Calculated properties

* B2 RuGa (space group Pm-3m): r2SCAN average interband ε2 from 800 to 2500 nm 6.9, average 700–1350 nm optical absorption per particle volume for a small spherical nanoparticle in water 7.2 μm² per μm³, average 400–700 nm optical absorption per particle volume for a small spherical nanoparticle in water 20.8 μm² per μm³
* Y3Ni (space group Cmcm): r2SCAN average interband ε2 from 800 to 2500 nm 32.6, average 700–1350 nm optical absorption per particle volume for a small spherical nanoparticle in water 6.7 μm² per μm³, average 400–700 nm optical absorption per particle volume for a small spherical nanoparticle in water 19.1 μm² per μm³
* Mg3Ag12Cd3Al2 (space group R3): r2SCAN average interband ε2 from 800 to 2500 nm 63.7, average 700–1350 nm optical absorption per particle volume for a small spherical nanoparticle in water 2.8 μm² per μm³, average 400–700 nm optical absorption per particle volume for a small spherical nanoparticle in water 12.3 μm² per μm³
* Pt3Al5Si (space group P3m1): r2SCAN average interband ε2 from 800 to 2500 nm 36.3, average 700–1350 nm optical absorption per particle volume for a small spherical nanoparticle in water 1.6 μm² per μm³, average 400–700 nm optical absorption per particle volume for a small spherical nanoparticle in water 41.2 μm² per μm³
* Li2RhSi (space group F-43m): r2SCAN average interband ε2 from 800 to 2500 nm 24.8, average 700–1350 nm optical absorption per particle volume for a small spherical nanoparticle in water 3.0 μm² per μm³, average 400–700 nm optical absorption per particle volume for a small spherical nanoparticle in water 27.8 μm² per μm³
* Th2C (space group Fd-3m): r2SCAN average interband ε2 from 800 to 2500 nm 40.9, average 700–1350 nm optical absorption per particle volume for a small spherical nanoparticle in water 5.1 μm² per μm³, average 400–700 nm optical absorption per particle volume for a small spherical nanoparticle in water 18.5 μm² per μm³
* Mg2RuGe (space group F-43m): r2SCAN average interband ε2 from 800 to 2500 nm 18.3, average 700–1350 nm optical absorption per particle volume for a small spherical nanoparticle in water 7.2 μm² per μm³, average 400–700 nm optical absorption per particle volume for a small spherical nanoparticle in water 24.5 μm² per μm³
* Sc2Sn7 (space group Immm): r2SCAN average interband ε2 from 800 to 2500 nm 66.8, average 700–1350 nm optical absorption per particle volume for a small spherical nanoparticle in water 2.7 μm² per μm³, average 400–700 nm optical absorption per particle volume for a small spherical nanoparticle in water 12.7 μm² per μm³
* BaCa3Pd (space group Pm-3m): r2SCAN average interband ε2 from 800 to 2500 nm 24.7, average 700–1350 nm optical absorption per particle volume for a small spherical nanoparticle in water 8.4 μm² per μm³, average 400–700 nm optical absorption per particle volume for a small spherical nanoparticle in water 44.0 μm² per μm³
* Li2NiGa (space group F-43m): r2SCAN average interband ε2 from 800 to 2500 nm 25.1, average 700–1350 nm optical absorption per particle volume for a small spherical nanoparticle in water 3.7 μm² per μm³, average 400–700 nm optical absorption per particle volume for a small spherical nanoparticle in water 26.2 μm² per μm³
* BaSrNb2O6 (space group P4/mmm): r2SCAN average interband ε2 from 800 to 2500 nm 0.3, average 700–1350 nm optical absorption per particle volume for a small spherical nanoparticle in water 52.7 μm² per μm³, average 400–700 nm optical absorption per particle volume for a small spherical nanoparticle in water 10.8 μm² per μm³
* Nb4C3 (space group Pm-3m): r2SCAN average interband ε2 from 800 to 2500 nm 34.3, average 700–1350 nm optical absorption per particle volume for a small spherical nanoparticle in water 6.6 μm² per μm³, average 400–700 nm optical absorption per particle volume for a small spherical nanoparticle in water 12.4 μm² per μm³
* Rh5CdZnIn37 (space group P1): r2SCAN average interband ε2 from 800 to 2500 nm 83.1, average 700–1350 nm optical absorption per particle volume for a small spherical nanoparticle in water 2.5 μm² per μm³, average 400–700 nm optical absorption per particle volume for a small spherical nanoparticle in water 10.1 μm² per μm³
* ScIrSn (space group P-62m): r2SCAN average interband ε2 from 800 to 2500 nm 12.1, average 700–1350 nm optical absorption per particle volume for a small spherical nanoparticle in water 6.2 μm² per μm³, average 400–700 nm optical absorption per particle volume for a small spherical nanoparticle in water 9.6 μm² per μm³
* MoNiP2 (space group P63/mmc): r2SCAN average interband ε2 from 800 to 2500 nm 25.6, average 700–1350 nm optical absorption per particle volume for a small spherical nanoparticle in water 5.0 μm² per μm³, average 400–700 nm optical absorption per particle volume for a small spherical nanoparticle in water 10.7 μm² per μm³
* CaNiAs (space group P-6m2): r2SCAN average interband ε2 from 800 to 2500 nm 13.3, average 700–1350 nm optical absorption per particle volume for a small spherical nanoparticle in water 5.4 μm² per μm³, average 400–700 nm optical absorption per particle volume for a small spherical nanoparticle in water 33.8 μm² per μm³
* AuGa (space group P2_13): r2SCAN average interband ε2 from 800 to 2500 nm 36.6, average 700–1350 nm optical absorption per particle volume for a small spherical nanoparticle in water 2.1 μm² per μm³, average 400–700 nm optical absorption per particle volume for a small spherical nanoparticle in water 5.9 μm² per μm³
* CaZrPt2As2 (space group P6_3/mmc): r2SCAN average interband ε2 from 800 to 2500 nm 19.2, average 700–1350 nm optical absorption per particle volume for a small spherical nanoparticle in water 9.6 μm² per μm³, average 400–700 nm optical absorption per particle volume for a small spherical nanoparticle in water 10.7 μm² per μm³
* Cu2IrO3 (space group C2/m): r2SCAN average interband ε2 from 800 to 2500 nm 6.8, average 700–1350 nm optical absorption per particle volume for a small spherical nanoparticle in water 6.9 μm² per μm³, average 400–700 nm optical absorption per particle volume for a small spherical nanoparticle in water 7.7 μm² per μm³
* BaPd2Al2 (space group I4/mmm): r2SCAN average interband ε2 from 800 to 2500 nm 26.2, average 700–1350 nm optical absorption per particle volume for a small spherical nanoparticle in water 4.7 μm² per μm³, average 400–700 nm optical absorption per particle volume for a small spherical nanoparticle in water 40.3 μm² per μm³
* Cu3NiS8 (space group R-3): r2SCAN average interband ε2 from 800 to 2500 nm 8.4, average 700–1350 nm optical absorption per particle volume for a small spherical nanoparticle in water 17.7 μm² per μm³, average 400–700 nm optical absorption per particle volume for a small spherical nanoparticle in water 12.0 μm² per μm³
* layered LiTiO2: r2SCAN average interband ε2 from 800 to 2500 nm 3.4, average 700–1350 nm optical absorption per particle volume for a small spherical nanoparticle in water 31.8 μm² per μm³, average 400–700 nm optical absorption per particle volume for a small spherical nanoparticle in water 5.0 μm² per μm³
* CaNiZn2 (space group Cmcm): r2SCAN average interband ε2 from 800 to 2500 nm 35.0, average 700–1350 nm optical absorption per particle volume for a small spherical nanoparticle in water 5.1 μm² per μm³, average 400–700 nm optical absorption per particle volume for a small spherical nanoparticle in water 22.5 μm² per μm³
* SrAgO2 (space group P4/mmm): r2SCAN average interband ε2 from 800 to 2500 nm 0.1, average 700–1350 nm optical absorption per particle volume for a small spherical nanoparticle in water 8.9 μm² per μm³, average 400–700 nm optical absorption per particle volume for a small spherical nanoparticle in water 32.5 μm² per μm³
* ScPt2In (space group Fm-3m): r2SCAN average interband ε2 from 800 to 2500 nm 38.1, average 700–1350 nm optical absorption per particle volume for a small spherical nanoparticle in water 2.9 μm² per μm³, average 400–700 nm optical absorption per particle volume for a small spherical nanoparticle in water 28.3 μm² per μm³
* Zr5Ga3 (space group P6_3/mcm): r2SCAN average interband ε2 from 800 to 2500 nm 31.1, average 700–1350 nm optical absorption per particle volume for a small spherical nanoparticle in water 4.5 μm² per μm³, average 400–700 nm optical absorption per particle volume for a small spherical nanoparticle in water 16.0 μm² per μm³
* Rb2Bi2O5 (space group Pbam): r2SCAN average interband ε2 from 800 to 2500 nm 2.7, average 700–1350 nm optical absorption per particle volume for a small spherical nanoparticle in water 20.9 μm² per μm³, average 400–700 nm optical absorption per particle volume for a small spherical nanoparticle in water 15.4 μm² per μm³
* MgPtIn (space group F-43m): r2SCAN average interband ε2 from 800 to 2500 nm 25.9, average 700–1350 nm optical absorption per particle volume for a small spherical nanoparticle in water 2.6 μm² per μm³, average 400–700 nm optical absorption per particle volume for a small spherical nanoparticle in water 31.2 μm² per μm³
* ScZn2Ga3 (space group P4mm): r2SCAN average interband ε2 from 800 to 2500 nm 56.9, average 700–1350 nm optical absorption per particle volume for a small spherical nanoparticle in water 2.4 μm² per μm³, average 400–700 nm optical absorption per particle volume for a small spherical nanoparticle in water 8.2 μm² per μm³
* YHf3S6 (space group C2/m): r2SCAN average interband ε2 from 800 to 2500 nm 3.3, average 700–1350 nm optical absorption per particle volume for a small spherical nanoparticle in water 17.9 μm² per μm³, average 400–700 nm optical absorption per particle volume for a small spherical nanoparticle in water 14.2 μm² per μm³
* CsW2O6 (space group Fd-3m): r2SCAN average interband ε2 from 800 to 2500 nm 5.9, average 700–1350 nm optical absorption per particle volume for a small spherical nanoparticle in water 11.6 μm² per μm³, average 400–700 nm optical absorption per particle volume for a small spherical nanoparticle in water 1.3 μm² per μm³
* ScGa3Al2 (space group P4mm): r2SCAN average interband ε2 from 800 to 2500 nm 73.7, average 700–1350 nm optical absorption per particle volume for a small spherical nanoparticle in water 2.3 μm² per μm³, average 400–700 nm optical absorption per particle volume for a small spherical nanoparticle in water 7.0 μm² per μm³